Computed values

KTaSiO₅ in C2/c
functional: r2SCAN meta-GGA
m_e* at 3° from c: 0.53 m0
electron mass in a direction 3° away from the perpendicular to the b–c plane: 5.6 m0
effective electron mass in the b direction: 9.1 m0

C4H4Li2O6 in P21/c
functional: r²SCAN+rVV10
a-axis electron effective mass: 2.3 m0
effective mass of electrons along the crystallographic c axis: 13 m0
effective electron mass in the b direction: 16 m0